DFT results

| Formula | Symmetry | System | Method | Remark | Result |
|---|---|---|---|---|---|
| tetragonal Nb2V | #139 | - | DFT-r2SCAN | without LO-TO splitting | highest zone-center phonon 204 cm⁻¹ |
| rhombohedral SnGeSeTe | #160 | - | DFT-PBEsol | - | bulk modulus 44 GPa |
| cubic AgTeF6 | #225 | - | DFT-HSE06 | - | volume 20.7 Å³ per atom |
| hexagonal ordered CaSe0.5Te0.5 | #187 | - | PET-OMAD-S (machine-learned potential) | - | lowest optical phonon at the zone centre (negative if imaginary) 67.00 cm⁻¹ |
| InGa2Sb3 | I-4m2 | at 3 GPa | DFT-PBEsol | - | lowest optical phonon at the zone centre (negative if imaginary) 33.61 cm⁻¹; mean lattice thermal conductivity at 300 K 9.865 W/(m K); lattice thermal conductivity across the c axis at 300 K 10.81 W/(m K); mean lattice thermal conductivity at 300 K with a single isotope of each element 9.957 W/(m K) |
| monoclinic SnGe3SeTe3 | #6 | ε_biax = -1.5% in the (001) plane | HISS | - | calculated smallest direct gap 0.845 eV |
| orthorhombic Ga3Au6Nb2Ta | #65 | - | DFT (LDA) | - | density of states within about 0.4 eV of the Fermi level 0.527 states/eV per atom |
| orthorhombic Cd3Zn2S2Te3 | #44 | - | DFT-r2SCAN | - | electron effective mass 0.12 electron masses |
| tetragonal AgPtCd2 | #123 | - | SCAN+rVV10 | - | volume 17.4 Å³ per atom |
| monoclinic In4AuPd2 | #12 | [010]–[001] shear strain: +3% | DFT-r2SCAN | doubtful: the k-mesh, or the interpolation on it, may be too coarse | lowest optical phonon at the zone centre (negative if imaginary) 62.14 cm⁻¹ |
| orthorhombic RuPtTi2Si2 | #31 | - | LAK | - | density of states within about 0.4 eV of the Fermi level 0.609 states/eV per atom |
| TaMo2 | Cmcm | - | optB88-vdW | - | density of states within about 0.2 eV of the Fermi level 0.482 states/eV per atom |
| MgCdSSe | P63mc | - | DFT-PBEsol | - | volume 25.3 Å³ per atom |
| CsPN2 | Fd-3m | - | PET-OMat-S (machine-learned potential) | - | formation energy -0.39 eV per atom |
| Au2SiS3 | Cc | - | PET-MAD-S 1.6 (machine-learned potential) | - | formation energy -0.33 eV per atom |
| monoclinic Au2RbCs3As2 | #6 | - | DFT-r2SCAN | - | electron effective mass 0.43 electron masses |